{"compound": "Ag3 Au3 Sn2", "space_group": "R-3m", "method": "AM05", "remark": "doubtful: it includes the strain energy of another functional's geometry", "E_form [eV atom⁻¹]": -0.04}
{"compound": "Sr2AlBiO6", "space_group": "P4/mmm", "method": "vdW-DF2", "remark": "doubtful", "density of states within about 0.2 eV of the Fermi energy [states/eV per atom]": 0.436}
{"compound": "Ag1 K5 S3", "space_group": "P-62m", "system": "(0001) biaxial strain, ε = -1.5%", "method": "GGA-PBEsol", "lattice strain Δd/d0 of the (0001) planes [%]": 0.027}
{"compound": "Cd1 Mg1 Te2", "space_group": "P3m1", "method": "PET-OMat-S (machine-learned potential)", "E_form [eV atom⁻¹]": -0.67}
{"compound": "Mo1 S2", "system": "ultrathin sheet, εxx = +1%, other strain components zero, x ∥ shortest lattice vector", "method": "LDA", "ionization potential (IP) [eV]": 6.00}
{"compound": "Fe4CoNi3", "space_group": "P4mm", "system": "-1.2% biaxial strain in the (100) plane", "method": "GGA-PBEsol", "density of states within about 0.2 eV of the Fermi energy [states/eV per atom]": 1.018, "spin polarisation of the electronic states near the Fermi level [%]": -35.48, "maximum spin magnetic moment on a single atom [μB]": 2.411, "total energy per atom referenced to zero strain [meV per atom]": 4.227, "⟨σ∥⟩ (tension positive) [GPa]": -5.110}
{"compound": "Al2 Ir1 Rh1", "space_group": "P4/mmm", "method": "r²SCAN", "volume [Å³ per atom]": 13.3}
{"compound": "Fe2 Mn2 Nb2 O9", "space_group": "P-3c1", "method": "PBE+U", "length of lattice vector a [Å]": 5.320, "c-axis lattice parameter [Å]": 14.55}
{"compound": "Ge2 Si2 Ta1 Ti1", "space_group": "F222", "method": "PET-OMAD-S (machine-learned potential)", "E_form [eV atom⁻¹]": -0.51}
{"compound": "Fe3Co2Ni7", "space_group": "P-4m2", "method": "r²SCAN", "volume [Å³ per atom]": 10.9}
{"compound": "Co1 Ni4 Si10", "space_group": "Immm", "method": "PET-OMat-S (machine-learned potential)", "E_form [eV atom⁻¹]": -0.39}
{"compound": "Ge1 O8 Si2 Sn1", "space_group": "P1", "system": "(001) biaxial strain, ε = -1.2%", "method": "GGA-PBEsol", "electron effective mass m* [m₀]": 0.61}
{"compound": "Cd3Hg5S8", "space_group": "P3m1", "method": "Stillinger-Weber (force field)", "remark": "without LO-TO splitting", "ω_max(Γ) [cm^-1]": 375}
{"compound": "AlGaP2S8", "space_group": "C2", "method": "GGA-PBEsol", "E_form [eV atom⁻¹]": -0.47}
{"compound": "C1 Hg2 Sr2 Te1", "space_group": "P-6", "system": "external pressure of 0.5 GPa", "method": "GGA-PBE", "density of states within about 0.4 eV of the Fermi energy [states/eV per atom]": 0.289}
{"compound": "anti-NiAs-type NbN", "system": "initialized in the NiAs-type phase", "method": "r²SCAN", "remark": "doubtful: it includes the strain energy of another functional's geometry", "energy relative to the P63/mmc phase [meV per atom]": 180.8}